First-principles data

CaY2S3 (space group P-3m1) by DFT (r2SCAN) => line resistivity at 8 nm linewidth and 300 K (square cross-section, r2SCAN with any spin-orbit coupling correction) 54.2 uOhm cm, Drude relaxation time at 300 K (r2SCAN, with any spin-orbit correction) 8.2 fs, phonon contribution to the electrical resistivity at 77 K (Ziman formula) 7.78 uOhm cm, unscreened free-carrier plasma energy (r2SCAN meta-GGA, any SOC correction included) 3.50 eV, (1/ρ)(dρ/dT) of the phonon-limited resistivity at 300 K in r2SCAN with any SOC correction 0.364 % per K, r2SCAN electrical resistivity anisotropy ratio (max/min, including any SOC correction) 4.17
SrRh2Ga5 (space group Immm) by DFT (r2SCAN) => line resistivity at 8 nm linewidth and 300 K (square cross-section, r2SCAN with any spin-orbit coupling correction) 47.3 uOhm cm, electron mean free time in the Drude model at 300 K 4.64 fs, Ziman resistivity ρe-ph at T = 77 K (r²SCAN plus SOC correction, if any) 9.36 uOhm cm, r2SCAN plasma frequency 4.93 eV, (1/ρ)(dρ/dT) of the phonon-limited resistivity at 300 K in r2SCAN with any SOC correction 0.343 % per K, r2SCAN electrical resistivity anisotropy ratio (max/min, including any SOC correction) 1.46
ZnLa3O (space group Imma, No. 74) by DFT (r2SCAN) => line resistivity at 8 nm linewidth and 300 K (square cross-section, r2SCAN with any spin-orbit coupling correction) 108.6 uOhm cm, electron mean free time in the Drude model at 300 K 6.01 fs, Ziman resistivity ρe-ph at T = 77 K (r²SCAN plus SOC correction, if any) 19.63 uOhm cm, r2SCAN plasma frequency 2.97 eV, (1/ρ)(dρ/dT) of the phonon-limited resistivity at 300 K in r2SCAN with any SOC correction 0.348 % per K, r2SCAN electrical resistivity anisotropy ratio (max/min, including any SOC correction) 1.13
TiSc4N5 (space group I4/m, No. 87), spin-orbit: if heavy by DFT (r2SCAN) => line resistivity at 8 nm linewidth and 300 K (square cross-section, r2SCAN with any spin-orbit coupling correction) 39.2 uOhm cm